Calculated properties

[ωB97X-D3(BJ)] reaction intermediate of NiCl₂ + N₂H₄ → Ni(NH₂)₂Cl₂ (oxidative addition, gas phase), triplet, with both the old and the new bonds: N-N distance (bond that the reaction breaks) = 1.44 Å, N-N Mayer bond order (bond that the reaction breaks) = 0.98, Ni-N distance (bond that the reaction forms) = 2.08 Å, Ni-N Mayer bond order (bond that the reaction forms) = 0.36